Computed values

Cr3 Mo1 O8 [P2/m, #10], -2.4% uniaxial strain along [001] by PBE+U → magnetic moment per atom 0.62 μB/atom
Co1 Mn2 Ni1 [P4/mmm, #123], +2.4% shear strain between [100] and [001] by DFT (PBEsol) → magnetic moment per atom 2.16 μB/atom
Fe4Co3 [R3] by DFT (PBE) → magnetic moment per atom 2.15 μB/atom
Mn2PF [R-3m] by DFT (PBEsol) (remark: not the ground state) → magnetic moment per atom 1.77 μB/atom